When the recoil ejection of AlCl2 from the surface of initially bare Al(111), then modified (added Cl: 7.3 per nm²) (kick along the outward normal to the group AlCl2 as a whole, which has 2 Al-Cl bonds to the surface and whose Al lies 2.07 Å below the highest atom, 0.83 nm² cell at 0 K, one trajectory after a recoil of 6.847 eV, the departing fragment being the kicked atoms with any ligands that hung on them, less any that have broken away) is calculated with r2SCAN molecular dynamics (remark: the fragment may still share charge with the slab where its flight was stopped), the kinetic energy associated with the fragment's normal velocity at 14.95 fs is 6.13 eV, the kinetic energy associated with the fragment's normal velocity at 29.46 fs is 4.82 eV, the kinetic energy associated with the fragment's normal velocity at 48.85 fs is 3.11 eV, the kinetic energy associated with the fragment's normal velocity at 71.98 fs is 1.46 eV and the kinetic energy associated with the fragment's normal velocity at 113.08 fs is 0.42 eV. When an O atom (bonded to 4 In; 2.91 Å from the defect) at interstitial H (charge -1; as a hydroxyl; nearest metals In at 2.6 Å, In at 2.7 Å, In at 2.7 Å, In at 2.8 Å and In at 2.9 Å) in amorphous In₂O₃ is calculated with HSE06 on r2SCAN geometries (remark: such values missed their lab check; a learned potential made the glass; it may ionize in a larger cell; metals trap two of the electrons, and in HSE06 such forms are almost never as stable as charge +1; includes a lasting rearrangement of the glass), the ¹⁷O C_Q is -2.89 MHz. When the band of the antisymmetric C-H stretch of CH3 bonded to two Al (the higher in wavenumber of 2 such; one mode per cell) at the reacting site after the step O-SiMe3* + Al2Me6 → O-Al2Me5* + SiMe4 (earlier: SiMe3(NMe2) binds at O-H and loses NMe2 as HNMe2) on hydroxylated α-cristobalite SiO₂(101) (single silanols, 4.9 OH/nm²) (in-plane cell area of 1.6 nm²) is calculated with r2SCAN+rVV10 (remark: the product may have lower forms), the average interatomic distance in the bonds that stretch is 1.093 Å and the Cartesian spring constant between the bonded atoms along the internuclear axis is 30.7 eV/Å². We ran HISS on self-trapped holes (a peroxide at charge +2) in amorphous In-Ga oxide (In:Ga = 1:5) (mean value for sites at the upper valence band edge, Fermi level at E_c, measured from the defect-free film) (remark: a learned potential made the glass; not checked against measurements, and a related check on crystals missed) and found that its ΔE_f (charge +2) is 5.21 eV. We ran HISS on cadmium incorporated on the gallium sublattice paired with calcium incorporated on the gallium sublattice in gallium nitride (overall spin moment 1 μB when the defect charge is +1, 0 μB when it is 0) (remark: the spin is unsure; may be a broken-symmetry spin state) and found that its ΔQ (+1/0) is 1.75 amu^½ Å and its maximum displacement of any atom between the q = +1 and q = 0 geometries is 0.09 Å. We ran LAK with a full core hole on r2SCAN geometries on an O atom (neighbours Zn at 1.98 Å (which has 5 O), In at 2.14 Å (6 O), In at 2.22 Å (4 O), In at 2.35 Å (6 O); 3.53 Å from the defect) at an O vacancy (charge 0; the missing O was bonded to 1 In, 1 Ga and 1 Zn; nearest metals In at 1.8 Å, Ga at 2.0 Å, Zn at 2.2 Å, In at 3.3 Å and In at 3.5 Å) in amorphous In-Ga-Zn oxide (In:Ga:Zn = 2:3:1) (remark: such values missed their lab check; a learned potential made the glass; includes a lasting rearrangement of the glass) and found that its O K-edge XANES onset shift (same atom, with defect minus without) is -0.20 eV and its O K-edge XAS spectral centroid relative to that of the same atom in the absence of the defect is 0.22 eV. When Al on Si's site in Pd2Si (P-62m) (the lowest of the inequivalent sites, rich limits set by the pure elements or spontaneous vacancies, ignoring other compounds) is calculated with r²SCAN (remark: not checked against measurements), the defect formation energy of dissolved Al, Pd-rich chemical potentials, bulk Al reference is -2.54 eV and the defect formation energy of dissolved Al, Si-rich chemical potentials, bulk Al reference is -0.47 eV. We ran r²SCAN on an O atom (bonded to 3 Zn; to 1 In and 3 Zn without the defect; 3.26 Å from the defect) at an O vacancy holding one H (charge +1; as H on metal; the missing O was bonded to 1 Ga and 3 Zn; nearest metals Zn at 1.8 Å, Zn at 1.8 Å, Zn at 2.2 Å, Ga at 2.7 Å and Zn at 3.3 Å) in amorphous In-Ga-Zn-O (In:Ga:Zn = 1:1:2) (remark: such values missed their lab check; a learned potential made the glass) and found that its ¹⁷O C_Q is 1.68 MHz and its quadrupolar asymmetry is 0.67. When the gas-phase dissociative electron attachment e⁻ + PMe2(NEtMe) → PMe2 + NEtMe⁻ is calculated with B2GP-PLYP-D3(BJ)//ωB97X-D3(BJ) (remark: not checked against measurements), the reaction threshold energy from thermochemistry at 0 K is 2.32 eV. We ran DD-PBE0 on substitutional Cl on the O site in amorphous Ga-Zn-O (Ga:Zn = 5:1) (on a threefold-coordinated O site with Ga neighbors at 1.79, 1.88 and 1.91 Å in the pristine host) (remark: a learned potential made the glass; not checked against measurements; one site in one model) and found that its incorporation energy of ½Cl₂ into the O vacancy (initial charge 0, final charge +1, Fermi energy at the CBM, negative if exothermic) is 0.75 eV. We ran PBEsol on the band of the wag of AsH2 bonded to Si (one mode per cell) at the reacting site after the step AsH3(g) → AsH2* + H* (at the two atoms of one dimer (bare Si and bare Si)) on clean Si₀.₂₅Ge₀.₇₅(001)-(2×1) surface (in-plane cell area of 2.5 nm²) (remark: not checked against measurements; the product may have lower forms) and found that its surface-normal component of the infrared intensity per cell is 4.7 km/mol. When a surface Mo atom (bonded to 10 Mo, and to Ti and I of the adsorbate; level with the adsorbate-free surface's top heavy atom; one of 4 alike) beside reacted TiI4 (split into I3Ti (on Mo) and I (on Mo)) on clean (110) surface of molybdenum (at a coverage of 0.89/nm²) is calculated with r2SCAN+rVV10 (remark: other products may be lower), the length of the shortest molybdenum–molybdenum bond is 2.65 Å, the largest bonded Mo–Mo distance is 3.17 Å, the interatomic distance of the Mo-Ti bond (substrate to adsorbate) is 2.57 Å and the interatomic distance of the Mo-I bond (substrate to adsorbate) is 2.81 Å.